Simulation summary

| Formula | Symmetry | Theory | Calculated band gap by HISS [eV] | Calculated excess of the least direct gap over the band gap by HISS [eV] |
|---|---|---|---|---|
| monoclinic HgKSbS3 | P21/c, monoclinic | HISS | 2.47 | 0.42 |